Simulation summary

* α-cristobalite SiO2(101) with 4.9 single silanols per nm², after adding 4.9 HCl per nm², one impact of a neutral 25 eV Ar atom, incident along the normal, aimed at a point 0.1 Å from the highest Si atom, on a line that passes 1.42 Å from Cl 2.3 Å above the top and 0.07 Å from H 0.8 Å above the top, slab at 0 K, at the moment of the greatest force on the projectile: r²SCAN (remark: not checked against measurements; one trajectory, not a mean) E_pot relative to the resting slab plus the isolated projectile 5.75 eV
* monoclinic HfO2 (P21/c), S on O's site next to Sc on Hf's site, charge 0, spin 1/2, on the O site with 3 Hf at a mean 2.08 Å, about C1 symmetry, nucleus: Sc with 6 O at 2.06 to 2.39 Å and 1 S at 2.41 Å, part of the defect, 2.41 Å from the atom with the most spin: r²SCAN on HSE06 geometries (remark: this charge is never the stable one) integrated spin magnetization in the atom's Voronoi volume 0.018 electrons